Computed values

the gas-phase dissociation Cr(CO)5(CNMe) → Cr(CO)4(CNMe) + CO (CNMe: methyl isocyanide) was studied in B2GP-PLYP-D3(BJ)//ωB97X-D3(BJ) (remark: not checked against measurements), where its bond strength (BDE, 0 K) equals 2.00 eV.